Calculated properties

Calculations on the (010) surface of Ba2BiSbO6 (C2/m) (12.0 Å film) with HSE06 hybrid DFT yield an electron affinity of 2.9 eV.

Calculations on a (101) film of CdO (about 10 Å thick) with r2SCAN meta-GGA yield an electron affinity of 4.7 eV.

Calculations on the (010) surface of Ta2VO6 (C2/m) (7.4 Å film) with HSE06 hybrid DFT yield an electron affinity of 2.1 eV.

With DFT (PBEsol), we obtain for the (010) surface of Sr4O3F2 (C2/m) (3.6 Å film) an electron affinity of 1.3 eV.

Calculations on the (100) surface of In2Al3N5 (C2) (14.6 Å film) with DFT (PBEsol) yield an electron affinity of 3.5 eV.

With r2SCAN meta-GGA, we obtain for the (100) surface plane of SrInAlTe4 (P4/nbm, #125) (8.2 Å film) an electron affinity of 4.0 eV.

Calculations on a two-dimensional (2D) nanosheet of As2O3 (P21, #4) (2 layers) with r2SCAN+D3(BJ)-ATM (remark: doubtful) yield an electron affinity of 2.1 eV.

With rVV10, we obtain for a two-dimensional (2D) nanosheet of NiS2 (P21/c, #14) (2 layers) an electron affinity of 4.8 eV.